Computed values

PBEsol run on Si(110) covered with hydrogen except at the reacting site, band of the bend of SiH bonded to three Si (4 modes per cell) at the reacting site after the step SiH2Cl2(g) → SiH2Cl* + Cl* (at two bonded surface atoms (bare Ge and bare Ge)), 1.3 nm² cell (remark: the product may have lower forms) finished: harmonic wavenumber (intensity-weighted mean) = 585 cm-1
r2SCAN+rVV10 run on α-cristobalite SiO2(101) surface with 4.9 single silanol groups per nm², band of the bend of CH bonded to two C and Hf (the 2nd highest in wavenumber of 6 such; one mode per cell) at the reacting site after the step O-Hf(C5H5)(NMe2)2* → O-HfH(C5H5)(NMe2)* + MeN=CH2 (earlier: HfCp(NMe2)3 binds at O-H and loses NMe2 as HNMe2), 1.6 nm² cell (remark: such values missed their lab check in r2SCAN+rVV10; the product may have lower forms) finished: harmonic wavenumber = 1274 cm-1, harmonic wavenumber with D in place of H = 1000 cm-1